{"compound": "C18H12Br2N2Pd", "space_group": "P-1", "method": "r2SCAN+rVV10", "hole eff. mass (3° from [1−10]) [m0]": 7.9, "hole eff. mass (10° from [110]) [m0]": 9.7, "hole mass 10° off the ab-plane normal [m0]": 40}
{"compound": "C5H4OS3", "space_group": "P21/c", "method": "r2SCAN+rVV10", "average net Bader charge per C atom [e]": 0.06, "average net Bader charge per H atom [e]": 0.06, "average net Bader charge per O atom [e]": -1.20, "average net Bader charge per S atom [e]": 0.22}
{"compound": "C6H14O6", "space_group": "P21", "method": "r2SCAN+rVV10 shifted to the HSE06 gap", "refractive index at 589 nm for light polarized along b": 1.57, "real part of the refractive index at 589 nm with the electric field 4° off the a axis": 1.58, "refractive index approximately perpendicular to (001) at a wavelength of 589 nm": 1.60}
{"compound": "ScGeTaO6", "space_group": "P42nm", "method": "r2SCAN shifted to the HSE06 gap", "index of refraction at 589 nm for light polarized perpendicular to the c-axis": 2.07, "nc(589 nm)": 2.17}
{"compound": "AuSb(PO4)2", "space_group": "C2/m", "method": "DFT (r2SCAN)", "ΔHf [eV/atom]": -1.75}
{"compound": "sodium aluminum selenide (Na2Al2Se3)", "space_group": "C2/m", "method": "DFT (r2SCAN)", "average electron effective mass [m0]": 0.47}
{"compound": "copper iridium sulfide (Cu3Ir3S8)", "space_group": "R-3m", "method": "DFT (r2SCAN)", "average net Bader charge per Cu atom [e]": 0.65, "average net Bader charge per Ir atom [e]": 0.67, "average net Bader charge per S atom [e]": -0.49}
{"compound": "Ba-Au-Zn compound Ba2Au2Zn3", "space_group": "C2/m", "method": "DFT (r2SCAN)", "ρλ along the worst axis [×10⁻¹⁶ Ω m²]": 25.3}
{"compound": "cesium mercury telluride (Cs2HgTe)", "space_group": "Fm-3m", "method": "r2SCAN shifted to the HSE06 gap + spin-orbit coupling", "optical absorption coefficient for vertical transitions at a wavelength of 589 nm [per μm]": 0.00, "ideal solar cell efficiency for a 0.5 μm thick absorber with direct absorption only [%]": 14.7}
{"compound": "Ba-Ag-Au compound Ba2AgAu", "space_group": "Pmc21", "method": "DFT (r2SCAN)", "lightness (L*)": 76, "a*": 2, "colour coordinate b*": 5, "chroma in the CIE L*a*b* colour space": 6}
{"compound": "Pt-Ag compound Pt13Ag3", "space_group": "Amm2", "method": "DFT (r2SCAN)", "DOS(EF) [per eV per atom]": 1.26}
{"compound": "KHgIBr2", "space_group": "P21/m", "method": "r2SCAN+rVV10", "effective hole mass mh parallel to [101] [m0]": 0.73, "effective mass of holes in the b direction [m0]": 1.7, "hole eff. mass (5° from [10−1]) [m0]": 4.1}